fluorinated α-Al2O3(0001) with 15.3×10¹⁴ F/cm², reaction Al* + 3 F* + CH3COOH(g) → Al vacancy + AlF2(CH3COO)(g) + HF(g) at a top Al atom (originally bonded to 3 O and 3 F), 1.37 nm² cell
functional: ωB97M-V//r2SCAN+rVV10
remark: r2SCAN+rVV10 missed its lab check on which materials etch
overall reaction energy per atom removed: 4.19 eV

chlorinated monoclinic HfO2(-111), with 9.2 Cl per nm², reaction Hf* + 4 Cl* + DME(g) → Hf vacancy + HfCl4(DME)(g) (DME = 1,2-dimethoxyethane) at a top Hf atom (originally bonded to 4 O and 3 Cl), 1.31 nm² cell
functional: rev-vdW-DF2//r2SCAN+rVV10
remark: not checked against measurements; includes the strain of a crowded layer; may include a rearrangement of the surface
overall reaction energy per atom removed: -0.37 eV

bare wz-ZnO(10-10), reaction Zn* + 2 HCl(g) + N2H4(g) → Zn vacancy holding 2 H + ZnCl2(N2H4)(g) at a top Zn atom (originally bonded to 3 O), 1.34 nm² cell
functional: r2SCAN+rVV10
remark: not checked against measurements
overall reaction energy per atom removed: -2.20 eV

amorphous HfOF2, reaction Hf* + 4 F* + 2 Hhfac(g) → Hf vacancy + HfF2(hfac)2(g) + 2 HF(g) at a top Hf atom (originally bonded to 6 F), 1.39 nm² cell
functional: HSE06-D3(BJ)//r2SCAN+rVV10
remark: r2SCAN+rVV10 missed its lab check on which materials etch; one site of one small amorphous model
overall reaction energy per atom removed: 2.10 eV

amorphous AlF3 model, reaction Al* + 3 F* + 2 CH4(g) → Al vacancy + AlF(CH3)2(g) + 2 HF(g) at a top Al atom (originally bonded to 5 F), 1.39 nm² cell
functional: r2SCAN+rVV10
remark: this method missed its lab check on which materials etch; one site of one small amorphous model
overall reaction energy per atom removed: 8.19 eV

bulk crystalline InF3 in R-3c, etch reaction InF3(s) + 2 CH4(g) → InF(CH3)2(g) + 2 HF(g)
functional: r2SCAN+rVV10
overall reaction energy per atom removed: 5.03 eV

HfF4(100), reaction Hf* + 4 F* + SiI4(g) → Hf vacancy + HfF3I(g) + SiFI3(g) at a top Hf atom (originally bonded to 6 F), 1.52 nm² cell
functional: RPBE//r2SCAN+rVV10
remark: r2SCAN+rVV10 missed its lab check on which materials etch
overall reaction energy per atom removed: 0.67 eV

ZrF4(-111) in the β phase, reaction Zr* + 4 F* + SiBr4(g) → Zr vacancy + ZrF3Br(g) + SiFBr3(g) at a top Zr atom (originally bonded to 6 F), 1.80 nm² cell
functional: rev-vdW-DF2//r2SCAN+rVV10
remark: r2SCAN+rVV10 missed its lab check on which materials etch
overall reaction energy per atom removed: 1.77 eV

bulk crystalline ZrF4 in C2/c, etch reaction ZrF4(s) + 2 HI(g) → ZrF2I2(g) + 2 HF(g)
functional: r2SCAN+rVV10
overall reaction energy per atom removed: 3.19 eV

NiCl2(10-14), reaction Ni* + 2 Cl* + CH4(g) → Ni vacancy + NiCl(CH3)(g) + HCl(g) at a top Ni atom (originally bonded to 5 Cl), 1.44 nm² cell
functional: HSE06-D3(BJ)//r2SCAN+rVV10
remark: r2SCAN+rVV10 missed its lab check on which materials etch
overall reaction energy per atom removed: 5.10 eV

bulk In2O3 in Ia-3, etch reaction 1/2 In2O3(s) + 3 HCl(g) + NH3(g) → InCl3(NH3)(g) + 1.5 H2O(g)
functional: HSE06-D3(BJ)//r2SCAN+rVV10
remark: only r2SCAN+rVV10 has a lab check's verdict; the last uptake includes an O atom's return to its site
overall reaction energy per atom removed: -1.60 eV

ZnF2(110), reaction Zn* + 2 F* + HBr(g) → Zn vacancy + ZnFBr(g) + HF(g) at a top Zn atom (originally bonded to 5 F), 1.65 nm² cell
functional: rev-vdW-DF2//r2SCAN+rVV10
remark: r2SCAN+rVV10 missed its lab check on which materials etch
overall reaction energy per atom removed: 2.31 eV

bulk ScF3 in Pm-3m, etch reaction ScF3(s) + pyridine(g) → ScF3(py)(g) (py = pyridine)
functional: r2SCAN+rVV10
overall reaction energy per atom removed: 2.15 eV

CuCl2(001), reaction Cu* + 2 Cl* + 2 Hhfac(g) → Cu vacancy + Cu(hfac)2(g) + 2 HCl(g) at a top Cu atom (originally bonded to 4 Cl), 1.67 nm² cell
functional: HSE06-D3(BJ)//r2SCAN+rVV10
remark: r2SCAN+rVV10 missed its lab check on which materials etch; a lower magnetic state may exist; its electronic state is in doubt
overall reaction energy per atom removed: 3.13 eV

fluorinated anatase TiO2(101) at an F density of 10.3 per nm², reaction Ti* + 4 F* + Al(CH3)3(g) → Ti vacancy + TiF3(CH3)(g) + AlF(CH3)2(g) at a top Ti atom (originally bonded to 4 O and 2 F), 1.16 nm² cell
functional: RPBE//r2SCAN+rVV10
remark: r2SCAN+rVV10 missed its lab check on which materials etch
overall reaction energy per atom removed: 1.17 eV

bulk crystalline SrF2 in Fm-3m, etch reaction SrF2(s) + 2 CH4(g) → Sr(CH3)2(g) + 2 HF(g)
functional: RPBE//r2SCAN+rVV10
remark: only r2SCAN+rVV10 has a lab check's verdict
overall reaction energy per atom removed: 8.69 eV

fivefold-coordinated site on GaF3(01-12), reaction Ga* + 3 F* + 2 Sn(acac)2(g) → Ga vacancy + GaF(acac)2(g) + 2 SnF(acac)(g) at a top Ga atom (originally bonded to 5 F), 2.01 nm² cell
functional: RPBE//r2SCAN+rVV10
remark: r2SCAN+rVV10 missed its lab check on which materials etch
overall reaction energy per atom removed: 0.70 eV

CoCl2(10-14), reaction Co* + 2 Cl* + 2 HBr(g) → Co vacancy + CoBr2(g) + 2 HCl(g) at a top Co atom (originally bonded to 5 Cl), 1.49 nm² cell
functional: RPBE//r2SCAN+rVV10
remark: r2SCAN+rVV10 missed its lab check on which materials etch
overall reaction energy per atom removed: 0.59 eV

fluorinated β-Ga2O3(010) with 11.6 F/nm², reaction Ga* + 3 F* + CO(g) → Ga vacancy + GaF3(CO)(g) at a top Ga atom (originally bonded to 3 F and 2 O), 1.37 nm² cell
functional: r2SCAN+rVV10
remark: not checked against measurements; the surface is metastable, as it has a lower form
overall reaction energy per atom removed: 4.36 eV

LaF3(0001), reaction La* + 3 F* + 2 Si(CH3)3(OCH3)(g) → La vacancy + LaF(OCH3)2(g) + 2 SiF(CH3)3(g) at a top La atom (originally bonded to 9 F), 1.33 nm² cell
functional: HSE06-D3(BJ)//r2SCAN+rVV10
remark: r2SCAN+rVV10 missed its lab check on which materials etch
overall reaction energy per atom removed: 6.08 eV